DFT results

RPBE on rescaled PBEsol geometries run on WSi₂, [3-31] step on the (110) surface, C11b structure, unreconstructed, one layer high (remark: not checked against measurements; fitted to a few narrow terraces) finished: step-step repulsion strength A (energy per length A/w² at step spacing w) = 525 meV Å
r2SCAN+rVV10 on rescaled PBEsol geometries run on Ni [No. 225], [010] step on the (100) surface, single-layer height, without reconstruction (remark: not checked against measurements; not resolved from the numerical error) finished: step-step repulsion strength A (energy per length A/w² at step spacing w) = 9 meV Å
RPBE on rescaled PBEsol geometries run on Pt [No. 225], densely packed, square-faceted A step on the (111) facet, single-layer height, without reconstruction (remark: not checked against measurements; not resolved from the numerical error) finished: step-step repulsion strength A (energy per length A/w² at step spacing w) = 649 meV Å
PBEsol run on W [No. 229], [1-11] step on the (110) surface, single-layer height, without reconstruction (remark: not checked against measurements; not resolved from the numerical error) finished: step-step repulsion strength A (energy per length A/w² at step spacing w) = -7 meV Å